| compound | system | method | remark | result |
|---|---|---|---|---|
| shorted FeCAP made of (001)-oriented Pca21 ZrO2 and (111)-oriented, nitrogen-terminated TiN electrodes | 8 cation planes thick, rock-salt TiN strained to fit the film, abrupt single-domain model, polarization counted from cubic fluorite, at the interface that the polarization points away from | r²SCAN+rVV10 | not checked against measurements; an electrode reconstructed | areal density of contacts from the film's O to the electrode's Ti 7.5 per nm²; shortest length of contacts from the film's O to the electrode's Ti 1.94 Å; mean length of contacts from the film's O to the electrode's Ti 1.96 Å; areal density of contacts from the film's Zr to the electrode's Ti 10.0 per nm²; shortest length of contacts from the film's Zr to the electrode's Ti 3.05 Å; mean length of contacts from the film's Zr to the electrode's Ti 3.60 Å |
| shorted FeCAP made of (001)-oriented Pca21 Hf0.5Zr0.5O2 and (111)-oriented, titanium-terminated TiN electrodes | 8 cation planes thick, ordered alloy, rock-salt TiN strained to fit the film, abrupt single-domain model, polarization counted from cubic fluorite, with La in place of all the outermost cations and 1/2 O removed for each outermost cation at its top interface, polarized away from the top interface, at the interface that the polarization points toward | r²SCAN+rVV10 | not checked against measurements; the film became distorted at an interface; the film reconstructed here | areal density of contacts from the film's O to the electrode's Ti 22.7 per nm²; shortest length of contacts from the film's O to the electrode's Ti 2.08 Å; mean length of contacts from the film's O to the electrode's Ti 2.18 Å; areal density of contacts from the film's Hf to the electrode's Ti 12.6 per nm²; shortest length of contacts from the film's Hf to the electrode's Ti 2.87 Å; mean length of contacts from the film's Hf to the electrode's Ti 3.28 Å |